DFT results

At the DD-r2SCAN level, the Cr_Mg defect in B1 MgO (energetically preferred configuration in each charge state) (remark: not checked against measurements) shows a charge-state transition level (2+/+) referenced to the VBM of 1.05 eV, a pressure coefficient of the energy separation from the VBM up to the (+2/+1) level of -9 meV/GPa and a rate of change with pressure of EC − ET for the (+2/+1) level of 74 meV/GPa. According to DD-RSH-CAM, the Si_i defect in zinc-blende GaAs (remark: a lower state may be missing; the guest may have taken a host atom's site; spin-orbit coupling matters here, and is left out; a charge may not be stable; this method missed its lab check) has a charge-state transition level (0/-) referenced to the VBM of 1.49 eV and a charge-state transition level (0/-) under the CBM of 0.08 eV. At the r2SCAN+rVV10 level, Zr_W+V_Se defect complex in free-standing 2H-WSe2 single layer (remark: such values missed their lab check) shows a charge-state transition level (+/0) referenced to the VBM of -0.23 eV, a charge-state transition level (+/0) under the CBM of 1.93 eV, an ε(+1/0) − E_vac of -5.58 eV, a charge-state transition level (0/-) referenced to the VBM of 0.53 eV, a charge-state transition level (0/-) under the CBM of 1.18 eV and an ε(0/-1) − E_vac of -4.82 eV. At the r2SCAN meta-GGA level, the W_Si defect in zinc-blende SiGe (ordered compound, not a random alloy, M_tot(q = 0) = 2 μB, M_tot(q = -1) = 1 μB) (remark: the same atoms are lower as another defect; the spin is unsure; one charge would lose its carrier to a band; this method missed its lab check) shows a charge-state transition level (0/-) referenced to the VBM of 0.84 eV and a charge-state transition level (0/-) under the CBM of -0.07 eV. At the G0W0 from r2SCAN + r2SCAN+rVV10 relaxation energies level, the Al_i defect in 2H-WS2 (remark: a lower state may be missing; a charge may not be stable; not converged with the cell's size; not checked against measurements) shows a charge-state transition level (3+/2+) referenced to the VBM of -0.15 eV. At the HSE06 hybrid DFT level, Cd on La's site in hexagonal La2O3 (P-3m1) (remark: r2SCAN misplaces the host's 4f levels; the host's gap may be too narrow; not checked against measurements) shows a charge-state transition level (+/-) referenced to the VBM of 1.28 eV, a charge-state transition level (+/-) under the CBM of 3.99 eV, a charge-state transition level (-/3-) referenced to the VBM of 4.27 eV and a charge-state transition level (-/3-) under the CBM of 1.00 eV. According to HISS, the N_Al defect in wurtzite AlN (N↑ − N↓ equivalent to 1 μB at q = +1 and 0 μB at q = 0) (remark: this method missed its lab check) has a charge-state transition level (+/0) referenced to the VBM of 2.71 eV and a charge-state transition level (+/0) under the CBM of 3.91 eV. At the DD-r2SCAN level, the P_Hf defect in baddeleyite-type HfO2 (N↑ − N↓ equivalent to 1 μB at q = 0 and 0 μB at q = -1) (remark: one charge is never the lowest (negative U)) shows a charge-state transition level (0/-) referenced to the VBM of 3.23 eV and a charge-state transition level (0/-) under the CBM of 3.35 eV. At the DD-RSH-CAM level, the W_i defect in cubic ZnTe (No. 216) (remark: a lower state may be missing; spin-orbit coupling matters here, and is left out; less sure for a partly filled d or f shell; this method missed its lab check) shows a charge-state transition level (0/2-) referenced to the VBM of 2.45 eV and a charge-state transition level (0/2-) under the CBM of 0.36 eV. At the DD-RSH-CAM + a hydrogenic model with r2SCAN's band mass level, the Hf_In defect in zinc-blende InP (No. 216) (remark: spin-orbit coupling matters here, and is left out; less sure for a partly filled d or f shell; this method missed its lab check) shows a charge-state transition level (+/0) referenced to the VBM of 1.45 eV and a charge-state transition level (+/0) under the CBM of 0.00 eV. According to dielectric-dependent range-separated hybrid r2SCAN, the Ti adatom defect in free-standing monolayer WTe2 (2H phase) (remark: the same atoms are lower as another defect; a charge is only barely stable; such values missed their lab check) has a charge-state transition level (+/0) referenced to the VBM of 0.11 eV, a charge-state transition level (+/0) under the CBM of 1.79 eV and an ε(+1/0) − E_vac of -5.09 eV. At the HSE06 hybrid DFT level, Sb adatom on freestanding monolayer 1T-ZrSe2 (remark: such values missed their lab check) shows a charge-state transition level (2+/+) referenced to the VBM of 0.23 eV, a charge-state transition level (2+/+) under the CBM of 0.98 eV, an ε(+2/+1) − E_vac of -5.95 eV, a charge-state transition level (+/0) referenced to the VBM of 0.94 eV, a charge-state transition level (+/0) under the CBM of 0.27 eV and an ε(+1/0) − E_vac of -5.24 eV.